crystal, symmetry, case, theory, remark, result
tetragonal Ti-Mo compound TiMo7, "P4/mmm, #123", "Ti_Mo (q = 0) (site 4 of 4), 32-atom simulation cell", HSE12s, -, "near-Fermi-level density of states (DOS, window half-width ≈ 0.4 eV) 0.469 states/eV per atom"
MgCu2O3, Pmmn, -, DFT (LDA), -, "near-Fermi-level density of states (DOS, window half-width ≈ 0.4 eV) 0.381 states/eV per atom"
Hf2TiSnZn2N2, Amm2, -, DFT-PBEsol, -, "near-Fermi-level density of states (DOS, window half-width ≈ 0.4 eV) 0.546 states/eV per atom; highest Γ-point phonon frequency of the simulation cell 433.8 cm⁻¹"
monoclinic Ba-Rh-Pt-Ag compound Ba8RhPtAg2, "P2/m, #10", "V_Ba (q = 0) (next to 2 Ag and 1 Rh), 24-atom simulation cell", DFT-PBEsol, -, "near-Fermi-level density of states (DOS, window half-width ≈ 0.4 eV) 0.691 states/eV per atom"
monoclinic Pt5PdGe2Si, "Cm, #8", -, rev-vdW-DF2, -, "near-Fermi-level density of states (DOS, window half-width ≈ 0.4 eV) 0.224 states/eV per atom"
ScAuGa, P-6m2, "neutral Sc vacancy (site 1 of 2), 36-atom cell", mBEEF, doubtful, "near-Fermi-level density of states (DOS, window half-width ≈ 0.4 eV) 0.441 states/eV per atom"
hexagonal Nb2MoN3 (niobium molybdenum nitride), "P-6m2, #187", "Mo_Nb (q = 0) (site 2 of 3), 48-atom simulation cell", r²SCAN+SOC, -, "near-Fermi-level density of states (DOS, window half-width ≈ 0.4 eV) 0.438 states/eV per atom"
Mg2Fe3P, R-3m, -, HISS, not the ground state, "near-Fermi-level density of states (DOS, window half-width ≈ 0.4 eV) 0.370 states/eV per atom; electron spin polarization in an energy window around EF -29.11 %; largest on-site spin moment 3.027 Bohr magnetons"
tetragonal W-Ru-Ni compound W2RuNi, "P4/mmm, #123", "Cu_Ru, sublattice concentration 1/8", DFT-PBEsol, -, "near-Fermi-level density of states (DOS, window half-width ≈ 0.4 eV) 0.622 states/eV per atom"
tetragonal Fe-Ga-Al compound Fe5GaAl2, "I4/mmm, #139", "V_Ga (q = 0), 32-atom simulation cell", DFT-PBEsol, -, "near-Fermi-level density of states (DOS, window half-width ≈ 0.4 eV) 1.021 states/eV per atom; electron spin polarization in an energy window around EF -22.63 %; net magnetic moment of the simulation cell (spin only) 23.52 Bohr magnetons; largest on-site spin moment 2.353 Bohr magnetons"
cubic Mn-Al compound MnAl12, "Im-3, #204", "Fe_Mn, sublattice concentration 1/4", WC, -, "near-Fermi-level density of states (DOS, window half-width ≈ 0.4 eV) 0.299 states/eV per atom"
tetragonal Ta-Nb-Ru-Co compound TaNbRu4Co2, "P4/mmm, #123", "Co_Ru (q = 0), 32-atom simulation cell", DFT (r2SCAN), -, "near-Fermi-level density of states (DOS, window half-width ≈ 0.4 eV) 1.014 states/eV per atom"
orthorhombic MoNiB2 (molybdenum nickel boride), "Pnma, #62", "V_Ni (q = 0), 32-atom simulation cell", hybrid DFT (HSE06), -, "near-Fermi-level density of states (DOS, window half-width ≈ 0.4 eV) 0.206 states/eV per atom"
trigonal Zr-Ti-Bi compound Zr6TiBi2, "P31m, #157", "Zr_Bi (q = 0), 27-atom simulation cell", N12-SX, "doubtful: the average over energy may be far from the value at the Fermi level itself, and can even change the other way", "near-Fermi-level density of states (DOS, window half-width ≈ 0.4 eV) 0.568 states/eV per atom"
tetragonal Mg-Mo-Pd compound MgMoPd6, "P4/mmm, #123", "V_Pd (q = 0) (next to 2 Mg, 2 Mo and 8 Pd), 32-atom simulation cell", HISS, -, "near-Fermi-level density of states (DOS, window half-width ≈ 0.4 eV) 0.273 states/eV per atom"
trigonal Ga4NP2As, "P3m1, #156", "Ga_As (q = 0), 32-atom simulation cell", vdW-DF-C09, -, "near-Fermi-level density of states (DOS, window half-width ≈ 0.4 eV) 0.071 states/eV per atom"
B8 aluminum arsenide, -, "Na_Al, x_Na = 6.25%", r²SCAN+SOC, -, "near-Fermi-level density of states (DOS, window half-width ≈ 0.4 eV) 0.310 states/eV per atom"
hexagonal titanium(II) sulfide, "P-6m2, #187", -, GFN1-xTB (tight binding), -, "near-Fermi-level density of states (DOS, window half-width ≈ 0.4 eV) 2.779 states/eV per atom"
cubic Mg-Rh compound MgRh2, "Fd-3m, #227", "Ba_Mg, sublattice concentration 1/8", MS0, -, "near-Fermi-level density of states (DOS, window half-width ≈ 0.4 eV) 0.835 states/eV per atom"
monoclinic ZrTaSn2S8 (zirconium tantalum tin sulfide), "P2/m, #10", -, optB88-vdW, -, "near-Fermi-level density of states (DOS, window half-width ≈ 0.4 eV) 0.253 states/eV per atom"
La2Pd2Bi, P4/mbm, -, DFT (LDA), -, "near-Fermi-level density of states (DOS, window half-width ≈ 0.4 eV) 0.630 states/eV per atom"
Sn5Ge4Si3, Cm, "neutral Si-on-Sn antisite (next to 1 Ge, 1 Si and 2 Sn), 36-atom cell", DFT (r2SCAN), -, "near-Fermi-level density of states (DOS, window half-width ≈ 0.4 eV) 0.098 states/eV per atom"
CsCl-type CoSi, Pm-3m, "Ti substituting for Co, 6.25% Ti", DFT-PBEsol, -, "near-Fermi-level density of states (DOS, window half-width ≈ 0.4 eV) 0.662 states/eV per atom; electron spin polarization in an energy window around EF -25.52 %; net magnetic moment of the simulation cell (spin only) 6.803 Bohr magnetons; largest on-site spin moment 0.727 Bohr magnetons"
Sc2TiRu3Si3, Cm, "Ni substituting for Si (next to 3 Ru, 4 Sc and 2 Ti), 1 in 9", DFT-PBEsol, doubtful: it relaxed to a cell whose proportions differ from the given one's by over 8%, "near-Fermi-level density of states (DOS, window half-width ≈ 0.4 eV) 0.396 states/eV per atom"
tetragonal Ta-Mo compound Ta8Mo, "I4/mmm, #139", "H_i (q = 0), 27-atom simulation cell", r²SCAN+SOC, -, "near-Fermi-level density of states (DOS, window half-width ≈ 0.4 eV) 1.116 states/eV per atom"
cubic Mg-La-Cu-Ga compound MgLaCuGa, "F-43m, #216", "Pb_Mg, sublattice concentration 1/8", GAM, -, "near-Fermi-level density of states (DOS, window half-width ≈ 0.4 eV) 0.504 states/eV per atom"
trigonal PdPtNiTe6 (palladium platinum nickel telluride), "P312, #149", -, BEEF-vdW, -, "near-Fermi-level density of states (DOS, window half-width ≈ 0.4 eV) 0.510 states/eV per atom; enthalpy of mixing ΔH_mix from the P-31m end members Pd2NiTe6 and Pt2NiTe6 1.748 meV per atom"
orthorhombic Hf3NiC (hafnium nickel carbide), "Cmcm, #63", -, hybrid DFT (HSE06), -, "near-Fermi-level density of states (DOS, window half-width ≈ 0.4 eV) 0.471 states/eV per atom"
cubic Ce-Mn-Ni compound CeMnNi4, "F-43m, #216", "Y_Ce, sublattice concentration 1/4", DFT (r2SCAN), -, "near-Fermi-level density of states (DOS, window half-width ≈ 0.4 eV) 0.803 states/eV per atom; electron spin polarization in an energy window around EF -48.48 %; net magnetic moment of the simulation cell (spin only) 20.44 Bohr magnetons; largest on-site spin moment 4.068 Bohr magnetons"
monoclinic NiCu2Sb4 (nickel copper antimonide), "C2/m, #12", -, DFT-PBEsol, "doubtful: the cells may differ in a second way, such as a distortion that only some of them made, so their differences needn't come from the stated change", "near-Fermi-level density of states (DOS, window half-width ≈ 0.4 eV) 0.458 states/eV per atom"
MgTi5Ni6, Immm, -, TM, -, "near-Fermi-level density of states (DOS, window half-width ≈ 0.4 eV) 1.029 states/eV per atom"
tetragonal Rh-In compound RhIn6, "P4/mmm, #123", "Zn_In (site 1 of 3), x_Zn = 8.33%", hybrid DFT (HSE06), -, "near-Fermi-level density of states (DOS, window half-width ≈ 0.4 eV) 0.333 states/eV per atom"